Calculated properties

Task: estimate the LDA result for the Hf_Sb defect in enargite-type Cu3SbS4 (1 out of 4) (remark: doubtful: it includes the strain energy of another functional's geometry).
Answer: substitution energy -3.80 eV

Q: What does r2SCAN-L give for the Ta_Ti defect (12-fold site) in titanium selenide (Ti5Se4) (I4/m) (1 out of 15) (remark: doubtful: it includes the strain energy of another functional's geometry)?
A: The substitution energy is 0.52 eV.

Q: What does LDA give for the Cl_Se defect in calcium lanthanum selenide (CaLa2Se4) (I-42d) (1 out of 16)?
A: The substitution energy is -0.11 eV.

Task: estimate the rVV10 result for the Hg_In defect (site 5 of 5) in In5Ga3TeSe7 (P3m1) (1 out of 15).
Answer: substitution energy 1.15 eV

Task: estimate the MACE-MPA-0 (machine-learned potential) result for Ti substituting for Hf in HfMn4In (F-43m) (1 in 4).
Answer: substitution energy 0.26 eV

Q: What does HSE06 give for the S_O defect (4-fold site) in perovskite YGaO3 (Pnma) (1 out of 24)?
A: The substitution energy is 4.51 eV.

Task: estimate the r2SCAN result for the Cd_Pd defect in L12 TiPd3 (Pm-3m) (1 out of 24).
Answer: substitution energy 1.59 eV

Q: What does PET-MAD-S 1.6 (machine-learned potential) give for the Ga_In defect in ScAg2In4 intermetallic (P4/mmm) (1 out of 16)?
A: The substitution energy is 0.11 eV.

Task: estimate the r2SCAN result for the Fe_Ni defect (8-fold site) in Ti3Ni4 intermetallic (R-3) (1 out of 16).
Answer: substitution energy 0.59 eV

Q: What does SevenNet-0+D3(BJ) (machine-learned potential) give for the In_Cd defect in cadmium mercury zinc selenide (Cd2HgZnSe4) (Amm2) (1 out of 8)?
A: The substitution energy is -0.09 eV.

Task: estimate the SevenNet-l3i5 (machine-learned potential) result for Au substituting for Rh in RhCoCuAl3 (C2) (1 in 4).
Answer: substitution energy 1.87 eV

Task: estimate the PET-MAD-S 1.6 (machine-learned potential) result for the Ge_Sb defect in Nb2CSb (R-3m) (1 out of 13).
Answer: substitution energy -0.17 eV

Q: What does r2SCAN+D3(BJ) give for the Sb_S defect (site 2 of 3) in Zr2S3Te (C2/m) (1 out of 18)?
A: The substitution energy is 3.05 eV.

Task: estimate the HSE06 result for the Lu_Mg defect in AlB2-type magnesium diboride (P6/mmm) (1 out of 24).
Answer: substitution energy -1.63 eV

Q: What does r2SCAN+rVV10 give for C substituting for B (3-fold site) in YNiB4 (I4/mmm) (1 in 16)?
A: The substitution energy is 0.86 eV.

Task: estimate the r2SCAN result for the N_B defect in manganese diboride (MnB2) (P6/mmm) (1 out of 16).
Answer: substitution energy 2.08 eV